Crystal  Symmetry  System  lab value  Functional  Remark  Result
Ni2MnIn  Fm-3m  (110) surface, 4.2 Å film  -  DFT (PBEsol)  -  net magnetic moment μ 1.13 μB/atom
zinc-blende BP  F-43m  (110) surface, 9.6 Å film  -  DFT (PBEsol)  -  average nearest-neighbor distance 1.924 angstrom; extent of the slab's atomic coordinates along the surface normal 8.266 angstrom; smallest interatomic separation 1.888 angstrom
TaWSi₄  Cmmm, #65  neutral silicon vacancy defect (Vac_Si) (next to 5 Si, 3 Ta and 2 W), supercell of 36 atoms  -  r2SCAN+SOC  -  near-Fermi-level density of states (DOS, window half-width ≈ 0.4 eV) 0.312 states/eV per atom
(111)-oriented antifluorite diiridium phosphide surface  -  6.5 Å thick film  -  DFT (PBE)  -  near-Fermi-level density of states (DOS, window half-width ≈ 0.2 eV) 0.532 states/eV per atom
LiAgF4  P21/c  (001) surface, 8.1 Å film  -  HSE06@PBE  -  calculated energy gap 3.26 eV
LuNaSSe  I41md  neutral Na-on-Lu antisite, 32-atom cell  -  PBE+rVV10L  doubtful: the moment doesn't fit the electron count, so bands are partly filled on this k-mesh  cell spin magnetic moment 0.846 μ_B; highest spin magnetic moment among all atomic sites 0.083 μ_B
Hf₂Pt₂SeS₇  -  atomically thin sheet  -  PW91  doubtful: it includes the strain energy of another functional's geometry  formation energy -0.97 eV per atom
4H-silicon carbide  -  -  SiC (3C, F-43m): smallest direct gap = 6.0 eV (298 K)  AM05  -  calculated E_g^dir 3.243 eV
In₂GaP₃  Cmc2₁, #36  -  -  DFT (PBE)  doubtful  static relative permittivity 14.0
PdPtTe4  C2/m  -  -  LAK  doubtful: it includes the strain energy of another functional's geometry  formation energy -0.31 eV per atom
rhombohedral aluminium carbide  R-3m, #166  neutral copper interstitial (Cuᵢ), supercell of 28 atoms  undoped Al4C3 (R-3m): band gap = 2.0 eV (approximate value)  PW91  doubtful  calculated largest spacing between adjacent energy levels near the Fermi level 0.582 eV
rock-salt germanium monotelluride  -  neutral germanium vacancy defect (Vac_Ge), Ge-rich limit, 32-atom supercell  -  MACE-MPA-0 (machine-learned potential)  -  formation energy 0.20 eV
strontium diazenide (SrN₂)  I4/mmm, #139  neutral hydrogen interstitial (Hᵢ), supercell of 24 atoms  -  r2SCAN meta-GGA  -  near-Fermi-level density of states (DOS, window half-width ≈ 0.4 eV) 0.494 states/eV per atom
MoNbN₂  P-6m2, #187  neutral niobium vacancy defect (Vac_Nb), supercell of 36 atoms  -  DFT (PBE)  -  mean outward displacement of first-shell atoms from the defect site 0.101 angstrom; maximum host-atom displacement 0.108 angstrom
Mg₂GeSiO₆  R3, #146  neutral germanium vacancy defect (Vac_Ge), 40-atom cell, μ_i = μ_i(pure element)  -  DFT (PBE)  doubtful: it includes the strain energy of another functional's geometry  formation energy 9.96 eV
CdZn₂O₃  P3m1, #156  gallium-on-cadmium substitution (Ga_Cd), substitution level 1/4  -  MACE-MPA-0 (machine-learned potential)  -  substitution energy -1.98 eV
Fe  Fm-3m  neutral H interstitial, 27-atom cell  -  DFT (PBEsol)  -  near-Fermi-level density of states (DOS, window half-width ≈ 0.4 eV) 1.558 states/eV per atom; spin polarization around the Fermi energy -0.04 %; cell spin magnetic moment 0.102 μ_B; highest spin magnetic moment among all atomic sites 0.124 μ_B
cadmium hafnate (CdHfO₃)  Cm, #8  neutral hafnium vacancy defect (Vac_Hf) (7-fold site), supercell of 30 atoms  -  DFT (PBE)  -  mean outward displacement of first-shell atoms from the defect site 0.326 angstrom; maximum host-atom displacement 1.055 angstrom
Cd6S5Te  P3m1  -  -  DFT-LDA  -  calculated energy of the lowest unoccupied state relative to the highest occupied state 0.000 eV
(010)-oriented orthorhombic tungsten diphosphide surface  -  22.3 Å thick film  -  r2SCAN meta-GGA  -  near-Fermi-level density of states (DOS, window half-width ≈ 0.2 eV) 0.249 states/eV per atom
(11-20)-oriented wurtzite indium(III) nitride surface  P6₃mc, #186  5.4 Å thick film  bulk InN (P63mc): band gap = 0.69 eV  DFT (PBEsol)  -  calculated E_g^dir 0.351 eV
WCrSi4  Cmmm  -  -  DFT (PBEsol)  doubtful: it includes the strain energy of another functional's geometry  formation energy -0.42 eV per atom
HfVO4  Pmc21  -  -  DFT (PBE)  -  density ρ 4.504 g/cc; average nearest-neighbor distance 1.882 angstrom; a-axis lattice constant 3.899 angstrom; b lattice parameter 9.194 angstrom; unit cell dimension c 6.036 angstrom; average distance between Hf and its 5 nearest neighbours 2.016 angstrom
L12 Ni3Fe  Pm-3m  (111) surface, 6.1 Å film  -  BLYP  -  near-Fermi-level density of states (DOS, window half-width ≈ 0.2 eV) 0.913 states/eV per atom; spin polarization around the Fermi energy -68.82 %; highest spin magnetic moment among all atomic sites 2.961 μ_B
(11-20)-oriented TiSi₃C₄ surface  P3m1, #156  4.7 Å thick film  -  DFT (PBEsol)  -  vacuum work function 4.79 eV
LiScS2  R-3m  (11-20) surface, 5.5 Å film  -  optB88-vdW  -  calculated energy gap 0.96 eV
(010)-oriented MgCdZn₂O₄ surface  Amm2, #38  8.0 Å thick film  -  HSE06 hybrid DFT  -  calculated E_g^dir 0.616 eV
(10-10)-oriented wurtzite aluminum nitride surface  P6₃mc, #186  13.5 Å thick film  AlN (P63mc): electron affinity = 1.9 eV  r2SCAN meta-GGA  -  electron affinity (EA) 2.56 eV
TiVSi4  F222  -  -  r2SCAN meta-GGA  -  V/N 13.2 A^3/atom
(110)-oriented rock-salt lanthanum antimonide surface  Fm-3m, #225  6.8 Å thick film  -  DFT (PBEsol)  -  average nearest-neighbor distance 3.180 angstrom; extent of the slab's atomic coordinates along the surface normal 4.638 angstrom; smallest interatomic separation 3.131 angstrom
Ti₃WSi₈  C2, #5  indium-on-silicon substitution (In_Si) (next to 2 Si and 4 Ti), substitution level 1/24  -  DFT (PBE)  -  near-Fermi-level density of states (DOS, window half-width ≈ 0.4 eV) 0.387 states/eV per atom
copper (Cu)  -  (111)-oriented film, t ≈ 10 Å, outermost Cu atoms replaced with Ag  -  DFT (PBEsol)  -  average nearest-neighbor distance 2.517 angstrom; vertical distance between the top and bottom atoms 8.808 angstrom; nearest-neighbour distance from a substitution site to the rest of the slab 2.768 angstrom